First-principles data

Compound, Space group, Theory, V/N [Å³/atom]
Al2 Mo1 Nb1, No. 123, r2SCAN, 15.9